First-principles data

1. freestanding (101)-oriented HfO2 thin film 6 cation layers thick, cut from the ferroelectric orthorhombic Pca2_1 phase, polar c axis, 36 Å² surface cell with 3 H2O adsorbed per face and 1 H⁺ moved from the P+ face to the P− face: r2SCAN+rVV10 (remark: not checked against measurements; the bare film is only metastable; sensitive to the arrangement of H) change in ionisation energy from the bare film (from the bulk band edge, mean of both faces) -1.25 eV
2. a free-standing (100) film of 6 cation layers cut from polar orthorhombic (Pca21) Hf0.5Zr0.5O2, polar axis c, Hf and Zr in alternate planes, with 1 HF taken up on each face per 26 Å² cell: HSE06 on r2SCAN+rVV10 geometries (remark: not checked against measurements; the bare film is only metastable; sensitive to the arrangement of H) change in ionisation energy from the bare film (from the bulk band edge, mean of both faces) 0.16 eV
3. freestanding (010)-oriented ZrO2 thin film 6 cation layers thick, cut from the ferroelectric orthorhombic Pca2_1 phase, polar axis [001], NH occupying surface O sites at a coverage of 1 per 27 Å² on each face: HSE06 on r2SCAN+rVV10 geometries (remark: not checked against measurements; the bare film is only metastable; sensitive to the arrangement of H) change in ionisation energy from the bare film (from the bulk band edge, mean of both faces) -0.85 eV